Simulation summary

## (101)-oriented α-cristobalite SiO2 with 2.4 O–TMS and 2.4 OH surface groups per 100 Å², band of the O-H stretch of OH bonded to Si (2 modes per cell) at the reacting site before the step O-H* + HfCl4 → O-HfCl3* + HCl, supercell cross-section 1.6 nm²
rev-vdW-DF2 results
remark: not checked against measurements; one of several forms of this termination
infrared intensity (per cell, field normal to the surface): 11 km/mol